Calculated properties

Within hybrid DFT (HSE06), Ba3U2O4N3 (Immm) is found to have a calculated energy band gap of 2.28 eV.
Within hybrid DFT (HSE06), RbIn(SO₄)₂ (C2/m) is found to have a calculated energy band gap of 6.02 eV.
BaSrCa2Zn (P4/mmm) was studied in DFT (r2SCAN), where its calculated energy band gap equals 0.00 eV.
Within hybrid DFT (HSE06), Cs₂NbCl₆ (I4/mmm) is found to have a calculated energy band gap of 1.63 eV.
Ag5SbS4Cl2 (Amm2) was studied in DFT (r2SCAN), where its calculated energy band gap equals 1.07 eV.
Within hybrid DFT (HSE06), Rb₃Ag₂RhCl₉ (P3̄m1) is found to have a calculated energy band gap of 0.00 eV.
Within hybrid DFT (HSE06), InAsSe₃S (P1) is found to have a calculated energy band gap of 1.94 eV.
K₂CaThSe₄ (P2/m) was studied in hybrid DFT (HSE06), where its calculated energy band gap equals 2.77 eV.